Simulation summary

crystal	system	theory	remark	ground-state Bader charge of Zn [e]	Bader charge on Zn in the core-hole state, including the charge of the hole [e]
hydroxylated wurtzite ZnO(0001), with 5.6 bridging OH per nm²	surface Zn atom (bonded to 3 O, and to F of the adsorbate; 1.4 Å below the adsorbate-free surface's top heavy atom) beside intact adsorbed MoF6, coverage 0.92 per nm²	r2SCAN on r2SCAN+rVV10 geometries	the slab has an unscreened polarization field; partly dissociated, with a bond stretched by over 18%; a bond of the surface opens	1.35	1.97